Compound & System & Theory & Remark & a-axis lattice constant [Å] & Cell parameter b [Å] & c-axis length [Å] \\
\hline
barium-doped HfO$_2$ in the polar Pca2_1 phase, Ba on 3.12% of cation sites with compensating V_O on 1.56% of O sites & (111) film at +1% biaxial strain, one quasi-random Hf31BaO63 cell & DFT (LDA) & not checked against measurements & 5.225 & 5.000 & 5.036 \\